Calculated properties

Crystal & Symmetry & System & Theory & Remark & CBM effective mass [m0] \\
\hline
ordered W$_{0.5}$Mo$_{0.5}$Se$_2$ & - & ultrathin sheet, +0.5% biaxial strain in its plane & DFT-PBEsol & doubtful & 0.45 \\
AlInO$_3$ & R3c & +0.5% biaxial strain in the (0001) plane & DFT-PBE & - & 0.27 \\